Calculated properties

formula & symmetry & method & theoretical VBM–CBM gap [eV] \\
\hline
La$_{2}$Y$_{2}$O$_{4}$TeF$_{2}$ & I4/mmm & G0W0 with spin-orbit coupling & 3.47 \\